{"compound": "cubic BaZrO3", "space_group": "Pm-3m", "system": "+2.4% uniaxial strain along [111]", "method": "revPBE", "lowest optical-branch frequency at the BZ center (negative for an imaginary mode) [cm^-1]": 68.36}
{"compound": "SnO2", "space_group": "Fd-3m", "method": "HSE06@PBE", "calculated band-gap energy [eV]": 3.3, "observed": "SnO2 (rutile, P42/mnm): band gap 3.7 eV"}